| Compound | Space group | Functional | Pt 5d orbital occupancy per atom | Platinum 5d band centre (filled states only, Fermi level at zero) [eV] | O 2p orbital occupancy per atom | Oxygen 2p band centre (filled states only, Fermi level at zero) [eV] |
|---|---|---|---|---|---|---|
| BaEu2PtO5 | P-4b2 | r²SCAN | 8.2 | -2.99 | 4.9 | -3.11 |